Calculated properties

ωB97M(2)//PBE0-D3(BJ) gives the gas-phase reaction PMe2(NHtBu) → PMe2 + NHtBu (remark: not checked against measurements) a bond dissociation enthalpy at 298 K of 325.4 kJ/mol.

ωB97M-V//PBE0-D3(BJ) predicts that the gas-phase reaction PtCpMe3 → PtMe3 + Cp (remark: not checked against measurements) has a bond dissociation enthalpy at 298 K of 308.2 kJ/mol, a Gibbs energy of reaction at 298 K and 1 bar of 244 kJ/mol, a Gibbs energy of reaction at 500 K and 1 bar of 201 kJ/mol and a Gibbs energy of reaction at 700 K and 1 bar of 158 kJ/mol.

ωB97M(2)//PBE0-D3(BJ) predicts that the gas-phase reaction SbMe2(NEt2) → SbMe2 + NEt2 (remark: not checked against measurements) has a bond dissociation enthalpy at 298 K of 225.0 kJ/mol.

ωB97M-V//PBE0-D3(BJ) predicts that the gas-phase reaction BH3(NH2Me) → BH3 + MeNH2 (remark: this method missed its lab check) has a bond dissociation enthalpy at 298 K of 140.3 kJ/mol, a Gibbs energy of reaction at 298 K and 1 bar of 96 kJ/mol, a Gibbs energy of reaction at 500 K and 1 bar of 65 kJ/mol and a Gibbs energy of reaction at 700 K and 1 bar of 35 kJ/mol.

ωB97M(2)//PBE0-D3(BJ) predicts that the gas-phase reaction WO2I2 → WO2I + I has a bond dissociation enthalpy at 298 K of 318.8 kJ/mol.

ωB97M(2)//PBE0-D3(BJ) gives the gas-phase reaction Ni(mmp)2 → Ni(mmp) + mmp (mmp: 1-methoxy-2-methyl-2-propoxo) (remark: not checked against measurements) a bond dissociation enthalpy at 298 K of 401.8 kJ/mol.

PBE0-D3(BJ) predicts that the gas-phase reaction BHMe2 → BMe2 + H (remark: not checked against measurements) has a bond dissociation enthalpy at 298 K of 414.7 kJ/mol and a reaction entropy at 298 K and 1 bar of 117 J/(mol K).

r²SCAN-D4//PBE0-D3(BJ) gives the gas-phase reaction Hf(OMe)3(SMe) → Hf(OMe)3 + SMe (remark: not checked against measurements) a bond dissociation enthalpy at 298 K of 356.1 kJ/mol.

CCSD(T)//PBE0-D3(BJ) gives the gas-phase reaction GeHBr3 → GeHBr2 + Br a bond dissociation enthalpy at 298 K of 321.9 kJ/mol.

CCSD(T)//PBE0-D3(BJ) gives the gas-phase reaction InH2(iPr) → InH2 + iPr (remark: not checked against measurements) a bond dissociation enthalpy at 298 K of 232.6 kJ/mol.

ωB97M-V//PBE0-D3(BJ) predicts that the gas-phase reaction Ru(PhEt)(tBu-dad) → Ru(PhEt) + tBu-dad (PhEt: ethylbenzene, tBu-dad: 1,4-di-tert-butyl-1,4-diazabutadiene) (remark: not checked against measurements; the functionals disagree widely) has a bond dissociation enthalpy at 298 K of 311.8 kJ/mol, a Gibbs energy of reaction at 298 K and 1 bar of 239 kJ/mol, a Gibbs energy of reaction at 500 K and 1 bar of 190 kJ/mol and a Gibbs energy of reaction at 700 K and 1 bar of 143 kJ/mol.

r²SCAN-D4//PBE0-D3(BJ) predicts that the gas-phase reaction Ni(CO)3(NH3) → Ni(CO)3 + NH3 (remark: this method missed its lab check) has a bond dissociation enthalpy at 298 K of 78.7 kJ/mol.

r²SCAN-D4//PBE0-D3(BJ) gives the gas-phase reaction Cu(hfac)(CNMe) → Cu(hfac) + CNMe (CNMe: methyl isocyanide, hfac: hexafluoroacetylacetonato) (remark: this method missed its lab check) a bond dissociation enthalpy at 298 K of 228.1 kJ/mol.

ωB97M(2)//PBE0-D3(BJ) gives the gas-phase reaction NbCl4(SMe) → NbCl4 + SMe (remark: not checked against measurements) a bond dissociation enthalpy at 298 K of 208.4 kJ/mol.

r²SCAN-D4//PBE0-D3(BJ) gives the gas-phase reaction HfCp2(NEt2)2 → HfCp2(NEt2) + NEt2 (remark: not checked against measurements) a bond dissociation enthalpy at 298 K of 274.9 kJ/mol.

CCSD(T)//PBE0-D3(BJ) predicts that the gas-phase reaction SiCl3(NHtBu) → SiCl3 + NHtBu (remark: not checked against measurements) has a bond dissociation enthalpy at 298 K of 439.2 kJ/mol.

CCSD(T)//PBE0-D3(BJ) predicts that the gas-phase reaction Re(CO)5 → Re(CO)4 + CO (remark: not checked against measurements; the program warned about an electronic state) has a bond dissociation enthalpy at 298 K of 208.7 kJ/mol.

ωB97M(2)//PBE0-D3(BJ) predicts that the gas-phase reaction GeCl4(AsH3) → GeCl4 + AsH3 (remark: not checked against measurements; a ligand is only loosely held) has a bond dissociation enthalpy at 298 K of 2.8 kJ/mol.

r²SCAN-D4//PBE0-D3(BJ) predicts that the gas-phase reaction LaCp3(NH2Me) → LaCp3 + MeNH2 (remark: not checked against measurements) has a bond dissociation enthalpy at 298 K of 82.6 kJ/mol.

r²SCAN-D4//PBE0-D3(BJ) gives the gas-phase reaction CrO2(NEt2)2 → CrO2(NEt2) + NEt2 (remark: not checked against measurements) a bond dissociation enthalpy at 298 K of 247.2 kJ/mol.

PBE0-D3(BJ) gives the gas-phase reaction Rh(acac)(C2H4)2 → Rh(acac)(C2H4) + C2H4 (acac: acetylacetonato) (remark: not checked against measurements) a bond dissociation enthalpy at 298 K of 175.7 kJ/mol and a reaction entropy at 298 K and 1 bar of 181 J/(mol K).

r²SCAN-D4//PBE0-D3(BJ) predicts that the gas-phase reaction SeMe(OMe) → SeMe + OMe (remark: not checked against measurements) has a bond dissociation enthalpy at 298 K of 201.5 kJ/mol.

CCSD(T)//PBE0-D3(BJ) predicts that the gas-phase reaction Ru(C6H6)(C4H6) → Ru(C4H6) + C6H6 (C4H6: butadiene) (remark: not checked against measurements) has a bond dissociation enthalpy at 298 K of 328.9 kJ/mol.

PBE0-D3(BJ) predicts that the gas-phase reaction Se(NH2)2 → Se(NH2) + NH2 (remark: not checked against measurements) has a bond dissociation enthalpy at 298 K of 228.3 kJ/mol and a reaction entropy at 298 K and 1 bar of 169 J/(mol K).

CCSD(T)//PBE0-D3(BJ) predicts that the gas-phase reaction Si(NHMe)4 → Si(NHMe)3 + NHMe (remark: not checked against measurements) has a bond dissociation enthalpy at 298 K of 446.8 kJ/mol.

CCSD(T)//PBE0-D3(BJ) predicts that the gas-phase reaction SiCl4(C2H4) → SiCl4 + C2H4 (remark: not checked against measurements; a ligand is only loosely held) has a bond dissociation enthalpy at 298 K of 3.6 kJ/mol.

r²SCAN-D4//PBE0-D3(BJ) gives the gas-phase reaction Ni(CO)2 → Ni(CO) + CO (remark: this method missed its lab check) a bond dissociation enthalpy at 298 K of 222.5 kJ/mol.

r²SCAN-D4//PBE0-D3(BJ) gives the gas-phase reaction HfF4(PH3) → HfF4 + PH3 (remark: not checked against measurements) a bond dissociation enthalpy at 298 K of 40.4 kJ/mol.

PBE0-D3(BJ) gives the gas-phase reaction Ru(C5Me5)2 → Ru(C5Me5) + C5Me5 (remark: not checked against measurements) a bond dissociation enthalpy at 298 K of 578.0 kJ/mol and a reaction entropy at 298 K and 1 bar of 283 J/(mol K).

r²SCAN-D4//PBE0-D3(BJ) predicts that the gas-phase reaction MoCp(CO)2(NO) → Mo(CO)2(NO) + Cp (remark: not checked against measurements) has a bond dissociation enthalpy at 298 K of 471.7 kJ/mol.

r²SCAN-D4//PBE0-D3(BJ) gives the gas-phase reaction Cu(dmp) → Cu + dmp (dmp: 3-dimethylaminopropyl) (remark: not checked against measurements) a bond dissociation enthalpy at 298 K of 248.9 kJ/mol.

CCSD(T)//PBE0-D3(BJ) predicts that the gas-phase reaction GaH2Me → GaHMe + H (remark: not checked against measurements) has a bond dissociation enthalpy at 298 K of 341.3 kJ/mol.